DFT results

## interstitial H atom near the interface of HfO₂ with GaAs(110), 6.2 Å into the GaAs from interface 2, the lower (110) face of GaAs against HfO2, bonded to 1 As + 1 Ga at charge +1, bonded to 1 Ga at charge -1
r2SCAN meta-GGA results
remark: one site in one model; shallow levels aren't counted; its depth differs with its charge
q(EF = E_VBM), GaAs: 1 e
favored charge state under n-type-limit conditions, EF = EC of GaAs: -1 e

## missing arsenic atom near the interface of Al₀.₂₅Ga₀.₇₅As coherently grown on GaAs(001), 5.0 Å into the Al0.25Ga0.75As from interface 1, at a site bonded to 1 Al + 3 Ga
HSE06 hybrid DFT results
remark: one site in one model; shallow levels aren't counted; the defect moves or rebonds away from this site; includes a wider rearrangement of the stack
q(EF = E_VBM), GaAs: 1 e
favored charge state under n-type-limit conditions, EF = EC of GaAs: -3 e

## an O vacancy with added H near the interface of Al2O3 on Ga-terminated GaAs(001), 0.1 Å into the amorphous Al2O3 from interface 1, the upper cation-terminated (001) face of GaAs against Al2O3
HISS results
remark: one site in one model; shallow levels aren't counted; includes a wider rearrangement of the stack; its depth differs with its charge
q(EF = E_VBM), GaAs: 3 e
favored charge state under n-type-limit conditions, EF = EC of GaAs: -1 e